| crystal | space group | case | theory | remark | result |
|---|---|---|---|---|---|
| lutetium monotelluride (LuTe) | #187 | - | SCAN | - | density of states within about 0.2 eV of the Fermi energy 0.957 states/eV per atom; average electron speed at the Fermi level 3.926 10⁵ m/s |
| SnGeSi4C4 | #8 | at 3 gigapascals | HSE | - | density of states within about 0.2 eV of the Fermi energy 0.058 states/eV per atom |
| Mg3Y2CuAu | Amm2 | - | r²SCAN | - | density of states within about 0.2 eV of the Fermi energy 0.581 states/eV per atom |
| Ni3CuAl2 | P3m1 | - | DFT-LDA | - | density of states within about 0.2 eV of the Fermi energy 0.669 states/eV per atom; isotropic shear modulus μ (Hill approximation) 64.52 GPa; Hill-averaged Young's modulus 172.7 GPa; elastic tensor component C11 265.2 GPa; elastic tensor component C12 128.4 GPa; elastic tensor component C13 116.6 GPa |
| BaMgAu | P-62m | - | HSE | doubtful: the cells may differ in a second way, such as a distortion that only some of them made, so their differences needn't come from the stated change | density of states within about 0.2 eV of the Fermi energy 0.630 states/eV per atom |
| Ti3Nb3Ge4 | #38 | +2% biaxial strain parallel to (001) | LAK | - | density of states within about 0.2 eV of the Fermi energy 0.348 states/eV per atom |
| B2 IrAl | - | under uniaxial strain of +2% in the [110] direction | GGA-PBEsol | - | density of states within about 0.2 eV of the Fermi energy 0.363 states/eV per atom; average electron speed at the Fermi level 3.823 10⁵ m/s; strain energy 5.365 meV per atom; σ_uniaxial (tensile > 0) 6.270 GPa |
| TaNi7 | P-6m2 | - | rVV10 | doubtful: the average over energy may be far from the value at the Fermi level itself, and can even change the other way | density of states within about 0.2 eV of the Fermi energy 1.411 states/eV per atom |
| L12 VRh3 | - | -0.8% biaxial strain parallel to (001) | r2SCAN+rVV10 | doubtful: the average over energy may be far from the value at the Fermi level itself, and can even change the other way | density of states within about 0.2 eV of the Fermi energy 0.544 states/eV per atom |
| In4GaAs3Sb2 | #44 | - | BLYP | - | density of states within about 0.2 eV of the Fermi energy 0.560 states/eV per atom |
| NiAgCuAl | Pmmm | +1% biaxial strain in the (001) plane | GGA-PBEsol | - | density of states within about 0.2 eV of the Fermi energy 0.429 states/eV per atom; average electron speed at the Fermi level 5.841 10⁵ m/s; strain energy 1.597 meV per atom; average in-plane stress (tensile positive) 1.996 GPa |
| W2Mo | #63 | +2.4% biaxial strain parallel to (001) | r²SCAN | - | density of states within about 0.2 eV of the Fermi energy 0.444 states/eV per atom; average in-plane stress (tensile positive) 11.14 GPa |
| IrNiCu3Al5 | Cm | +3% shear strain between [100] and [010] | r²SCAN | - | density of states within about 0.2 eV of the Fermi energy 0.298 states/eV per atom; strain energy 3.208 meV per atom; shear stress component 2.482 GPa |
| Fe2PdMn6 | #12 | - | GGA-PBEsol | not the ground state; doubtful | density of states within about 0.2 eV of the Fermi energy 1.208 states/eV per atom; spin polarisation near the Fermi level 1.92 %; largest local spin magnetic moment μ_spin 1.973 μ_B |
| Pt3Cu4Sn | #12 | lattice parameters set to Pt3Pd4Sn values | optPBE-vdW | - | density of states within about 0.2 eV of the Fermi energy 0.348 states/eV per atom |
| Ta5C3P2 | #166 | - | GGA-PBEsol | - | density of states within about 0.2 eV of the Fermi energy 0.269 states/eV per atom |
| Al4NAsSb2 | #156 | - | OFR2 | - | density of states within about 0.2 eV of the Fermi energy 0.146 states/eV per atom |
| Ag4In3 | I4/mmm | at 10 GPa | GGA-PBEsol | doubtful | density of states within about 0.2 eV of the Fermi energy 0.260 states/eV per atom |
| CaAuGa6 | P4/mmm | +3% biaxial strain in the (001) plane | GGA-PBEsol | doubtful: the k-mesh, or the interpolation on it, may be too coarse | density of states within about 0.2 eV of the Fermi energy 0.313 states/eV per atom |
| V3Sb | Cmcm | - | optB88-vdW | - | density of states within about 0.2 eV of the Fermi energy 0.724 states/eV per atom |
| V5Mo2 | #139 | - | GGA-PBEsol | - | density of states within about 0.2 eV of the Fermi energy 1.204 states/eV per atom; isotropic shear modulus μ (Hill approximation) 61.31 GPa; Hill-averaged Young's modulus 168.2 GPa; elastic tensor component C11 364.9 GPa; elastic tensor component C12 133.1 GPa; elastic tensor component C13 159.6 GPa |
| TaNbWMo | #216 | under uniaxial strain of +1.5% in the [001] direction | MS2 | - | density of states within about 0.2 eV of the Fermi energy 0.622 states/eV per atom; average electron speed at the Fermi level 7.555 10⁵ m/s; strain energy 2.922 meV per atom; σ_uniaxial (tensile > 0) 3.931 GPa |
| molybdenum triboride (MoB3) | #166 | - | GGA-PBEsol | - | density of states within about 0.2 eV of the Fermi energy 0.259 states/eV per atom |
| Mg5Pd4Fe | #123 | - | r²SCAN | doubtful | density of states within about 0.2 eV of the Fermi energy 0.372 states/eV per atom |